LuSi (Cmcm, No. 63) was studied in RPBE (remark: not checked against measurements), where its resistivity–mean free path product for transport along a, constant-λ approximation equals 45.2 ×10⁻¹⁶ Ω m², its b-axis ρ₀λ figure of merit in the constant-mean-free-path approximation equals 31.2 ×10⁻¹⁶ Ω m², its resistivity–mean free path product for transport along c, constant-λ approximation equals 7.62 ×10⁻¹⁶ Ω m² and its product of bulk resistivity and electron mean free path, averaged over current directions, with constant mean free path equals 16.2 ×10⁻¹⁶ Ω m². LuPt₂Si₂ (I4/mmm, No. 139) (r2SCAN structure) was studied in LAK, where its resistivity–mean free path product for transport along a, constant-λ approximation equals 12.7 ×10⁻¹⁶ Ω m², its resistivity–mean free path product for transport along c, constant-λ approximation equals 9.29 ×10⁻¹⁶ Ω m² and its ρλ product (constant mean free path, from the direction-averaged conductivity) equals 11.3 ×10⁻¹⁶ Ω m². Ca₅Pt₃ (I4/mcm, No. 140) (r2SCAN structure) was studied in PBEsol, where its resistivity–mean free path product for transport along a, constant-λ approximation equals 37.8 ×10⁻¹⁶ Ω m², its resistivity–mean free path product for transport along c, constant-λ approximation equals 28.2 ×10⁻¹⁶ Ω m² and its ρλ product (constant mean free path, from the direction-averaged conductivity) equals 34.0 ×10⁻¹⁶ Ω m². Within LAK, hexagonal ZrPt₃ (r2SCAN structure) is found to have a resistivity–mean free path product for transport along a, constant-λ approximation of 78.5 ×10⁻¹⁶ Ω m², a resistivity–mean free path product for transport along c, constant-λ approximation of 39.1 ×10⁻¹⁶ Ω m² and a ρλ product (constant mean free path, from the direction-averaged conductivity) of 58.8 ×10⁻¹⁶ Ω m². Na₃B₂₀ (Cmmm, No. 65) (r2SCAN structure, axes c < a < b) was studied in LAK, where its resistivity–mean free path product for transport along a, constant-λ approximation equals 22.9 ×10⁻¹⁶ Ω m², its b-axis ρ₀λ figure of merit in the constant-mean-free-path approximation equals 65.1 ×10⁻¹⁶ Ω m², its resistivity–mean free path product for transport along c, constant-λ approximation equals 45.1 ×10⁻¹⁶ Ω m² and its ρλ product (constant mean free path, from the direction-averaged conductivity) equals 36.9 ×10⁻¹⁶ Ω m². Within r²SCAN, ZrPdSb (Pnma, No. 62) (r2SCAN structure, axes b < a < c) is found to have a resistivity–mean free path product for transport along a, constant-λ approximation of 21.1 ×10⁻¹⁶ Ω m², a b-axis ρ₀λ figure of merit in the constant-mean-free-path approximation of 38.3 ×10⁻¹⁶ Ω m², a resistivity–mean free path product for transport along c, constant-λ approximation of 28.9 ×10⁻¹⁶ Ω m² and a ρλ product (constant mean free path, from the direction-averaged conductivity) of 27.8 ×10⁻¹⁶ Ω m². Within r2SCAN + spin-orbit coupling, Mo₅SiB₂ (I4/mcm, No. 140) (r2SCAN structure) is found to have a resistivity–mean free path product for transport along a, constant-λ approximation of 11.6 ×10⁻¹⁶ Ω m², a resistivity–mean free path product for transport along c, constant-λ approximation of 8.88 ×10⁻¹⁶ Ω m² and a ρλ product (constant mean free path, from the direction-averaged conductivity) of 10.5 ×10⁻¹⁶ Ω m². Ca₂MgPd₂ (Immm, No. 71) (r2SCAN structure, axes a < b < c) was studied in PBEsol, where its resistivity–mean free path product for transport along a, constant-λ approximation equals 12.9 ×10⁻¹⁶ Ω m², its b-axis ρ₀λ figure of merit in the constant-mean-free-path approximation equals 13.9 ×10⁻¹⁶ Ω m², its resistivity–mean free path product for transport along c, constant-λ approximation equals 17.6 ×10⁻¹⁶ Ω m² and its ρλ product (constant mean free path, from the direction-averaged conductivity) equals 14.5 ×10⁻¹⁶ Ω m². Within HSE06, MoCo₂B₄ (Immm, No. 71) (r2SCAN structure, axes a < b < c) is found to have a resistivity–mean free path product for transport along a, constant-λ approximation of 14.1 ×10⁻¹⁶ Ω m², a b-axis ρ₀λ figure of merit in the constant-mean-free-path approximation of 10.9 ×10⁻¹⁶ Ω m², a resistivity–mean free path product for transport along c, constant-λ approximation of 24.2 ×10⁻¹⁶ Ω m² and a ρλ product (constant mean free path, from the direction-averaged conductivity) of 14.7 ×10⁻¹⁶ Ω m². cubic Laves phase MgCu₂ was studied in LAK (remark: not checked against measurements), where its ρλ at constant λ equals 7.81 ×10⁻¹⁶ Ω m². Within r2SCAN + spin-orbit coupling, LuAg₂ (I4/mmm, No. 139) (r2SCAN structure) is found to have a resistivity–mean free path product for transport along a, constant-λ approximation of 15.9 ×10⁻¹⁶ Ω m², a resistivity–mean free path product for transport along c, constant-λ approximation of 16.7 ×10⁻¹⁶ Ω m² and a ρλ product (constant mean free path, from the direction-averaged conductivity) of 16.2 ×10⁻¹⁶ Ω m². ZrCo₃B₂ (P6/mmm, No. 191) was studied in r²SCAN (remark: not checked against measurements; the phonons aren't converged; the lattice has imaginary phonons at 295 K in one or more functionals), where its resistivity–mean free path product for transport along a, constant-λ approximation equals 22.8 ×10⁻¹⁶ Ω m², its resistivity–mean free path product for transport along c, constant-λ approximation equals 5.04 ×10⁻¹⁶ Ω m² and its product of bulk resistivity and electron mean free path, averaged over current directions, with constant mean free path equals 10.5 ×10⁻¹⁶ Ω m².